{"formula": "Cu(111) (clean surface)", "case": "reaction [C5H7O2]* + HfI4 → I* + [C5H7O2]HfI3* at a full inhibitor layer of acetylacetone (enol) (bound by Hacac → C5H7O2* + ½ H2; 2.7 per nm²), at a gas pressure of 10 Pa, in a 1.48 nm² simulation cell", "xc": "transition-state theory on r²SCAN+rVV10", "remark": "not checked against measurements; from a constrained structure, not a true saddle; the top may be a constrained point on the way into the layer; with estimated vibrations", "Arrhenius activation energy of the reaction from the adsorbed state (250 °C) [eV]": 0.18, "log10 of the prefactor of the reaction from the adsorbed state in s⁻¹ (250 °C)": 12.1, "log10 of the rate constant of the reaction from the adsorbed state in s⁻¹ (250 °C)": 10.3, "log10 of the reaction probability per collision (250 °C)": -3.6}
{"formula": "Si–C bond cleavage in the SiC or SiCO cluster model Si(OH)F2-CH2SiH3 by HF2⁻ in aqueous solution", "case": "3 additional explicit water molecules, 1 M etchant, associative mechanism", "xc": "LC-ωPBE-D3(BJ)/SMD//B3LYP-D4", "remark": "this method missed its lab check; B3LYP-D4 and ωB97M-V disagree, so the saddle may be misplaced", "Gibbs energy barrier at 25 °C (largest rise from the reactants or any minimum reached first) [kJ/mol]": 117.9, "log10 of the Eyring rate per bond in s⁻¹ (25 °C, 1 mol/L of etchant)": -7.9}